## gaseous RuMeCl⁺, cation of: chloro(methyl)ruthenium
ωB97M-V//ωB97X-D3(BJ) results
ground-state multiplicity: 4

## gaseous TiCp(OMe), name: (cyclopentadienyl)(methoxo)titanium
ωB97M-V//ωB97X-D3(BJ) results
ground-state multiplicity: 3

## gaseous V(OH)⁺, cation of: hydroxovanadium
ωB97M-V//ωB97X-D3(BJ) results
ground-state multiplicity: 4

## gaseous ReOCl, name: chlorooxorhenium
ωB97M-V//ωB97X-D3(BJ) results
ground-state multiplicity: 3

## gaseous MoSF⁻, anion of: fluorosulfidomolybdenum
ωB97M-V//ωB97X-D3(BJ) results
remark: a ground state's spin is unsure
ground-state multiplicity: 5

## gaseous Ir(allyl)(C2H4)2
ωB97M-V//PBE0-D3(BJ) results
spin multiplicity of the ground state: 1

## gaseous Zr(NEtMe)2, name: bis(ethylmethylamido)zirconium
ωB97M-V//ωB97X-D3(BJ) results
remark: a ground state's spin is unsure; spin-contaminated
ground-state multiplicity: 1

## gaseous RuMeF⁻, anion of: fluoro(methyl)ruthenium
ωB97M-V//ωB97X-D3(BJ) results
remark: a structure keeps a stray imaginary mode
ground-state multiplicity: 4

## gaseous V(SiH3)Cl3⁺, rearranged, cation of: trichloro(silyl)vanadium
ωB97M-V//ωB97X-D3(BJ) results
ground-state multiplicity: 3

## gaseous IrOF2, name: difluorooxoiridium
ωB97M-V//ωB97X-D3(BJ) results
ground-state multiplicity: 2

## gaseous SeO2(OH)⁺, cation of: hydroxodioxoselenium
ωB97M-V//ωB97X-D3(BJ) results
ground-state multiplicity: 1

## gaseous InMeI⁺, cation of: iodo(methyl)indium
ωB97M-V//ωB97X-D3(BJ) results
ground-state multiplicity: 1

## gaseous GeEtCl, name: chloro(ethyl)germanium
ωB97M-V//ωB97X-D3(BJ) results
ground-state multiplicity: 1

## gaseous Mo(cod)(CO)4⁻, anion of: tetracarbonyl(1,5-cyclooctadiene)molybdenum
ωB97M-V//ωB97X-D3(BJ) results
ground-state multiplicity: 2

## gaseous IrOF2⁻, anion of: difluorooxoiridium
ωB97M-V//ωB97X-D3(BJ) results
ground-state multiplicity: 3

## gaseous SeO(OH)⁻, anion of: hydroxooxoselenium
ωB97M-V//ωB97X-D3(BJ) results
ground-state multiplicity: 1

## gaseous PtH⁻, anion of: platinum monohydride
ωB97M-V//ωB97X-D3(BJ) results
ground-state multiplicity: 1

## gaseous CoHF2, name: difluorohydridocobalt
ωB97M-V//ωB97X-D3(BJ) results
ground-state multiplicity: 3

## gaseous TiMe3⁺, cation of: trimethyltitanium
ωB97M-V//ωB97X-D3(BJ) results
ground-state multiplicity: 1

## gaseous CoCl2(PMe3)⁻, anion of: dichloro(trimethylphosphine)cobalt
ωB97M-V//ωB97X-D3(BJ) results
ground-state multiplicity: 3

## gaseous Ga(PH3), name: (phosphine)gallium
ωB97M-V//ωB97X-D3(BJ) results
ground-state multiplicity: 2

## gaseous Mo(CO)5(OH2)
ωB97M-V//PBE0-D3(BJ) results
spin multiplicity of the ground state: 1

## gaseous Co(NH2)(chd)⁺, cation of: amido(1,3-cyclohexadiene)cobalt
ωB97M-V//ωB97X-D3(BJ) results
remark: a ground state's spin is unsure
ground-state multiplicity: 4

## gaseous InH(NEt2)⁺, cation of: (diethylamido)hydridoindium
ωB97M-V//ωB97X-D3(BJ) results
ground-state multiplicity: 1